{"compound": "α-cristobalite SiO2(101) with 4.9 single silanols per nm²", "system": "band of the bend of OH bonded to Si (mixed with the Si-O stretch of OH bonded to Si; motion of the slab's own bonds; 2 modes per cell) at the reacting site before the step O-H* + HfCp(NMe2)3 → O-Hf(C5H5)(NMe2)2* + HNMe2, 1.6 nm² cell", "method": "PBEsol", "remark": "not checked against measurements; rough, from few k-points", "infrared intensity (per cell, summed over both in-plane directions) [km/mol]": 190}
{"compound": "Si(100)-(2×1), with one H on each dimer atom", "system": "band of the skeletal bend at Si bonded to C, two O and Si (mixed with the Si-Si stretch of Si bonded to C, two O and Si; the highest in wavenumber of 3 such; one mode per cell) at the reacting site after the step Si-H* + SiPh(OMe)3 → Si-SiPh(OMe)2* + MeOH, 1.2 nm² cell", "method": "PBEsol", "remark": "not checked against measurements; the product may have lower forms", "infrared intensity (per cell, field normal to the surface) [km/mol]": 48}
{"compound": "clean Ru(0001) surface", "system": "band of the C-H stretch of CH bonded to two C (one mode per cell) at the reacting site before the step C5H5* + H* → CpH (earlier: CpH dissociates at a bond to H), A_cell = 1.0 nm²", "method": "PBEsol", "remark": "not checked against measurements", "infrared intensity (per cell, field normal to the surface) [km/mol]": 0.9}
{"compound": "(0001) surface of β-Si3N4 bearing 6.0 NH2 and 6.0 NH per square nanometer", "system": "band of the Si-N stretch of NH2 bonded to Si (mixed with the motion of the slab's own bonds; one mode per cell) at the reacting site before the step N-H* + SiCl4 → N-SiCl3* + HCl, A_cell = 1.5 nm²", "method": "r2SCAN+rVV10", "remark": "not checked against measurements", "infrared intensity (per cell, field normal to the surface) [km/mol]": 21}
{"compound": "amorphous InGaZnO4 with 6.9 OH per nm²", "system": "band of the Si-O stretch of O bonded to Ga and Si (one mode per cell) at the reacting site after the step O-SiH2(NEt2)* + H2O → O-SiH2(OH)* + HNEt2 (earlier: SiH2(NEt2)2 binds at O-H and loses NEt2 as HNEt2), 1.2 nm² cell", "method": "PBEsol", "remark": "not checked against measurements; one small patch, and a learned potential made the glass; the product may have lower forms; rough, from few k-points", "infrared intensity (per cell, summed over both in-plane directions) [km/mol]": 410}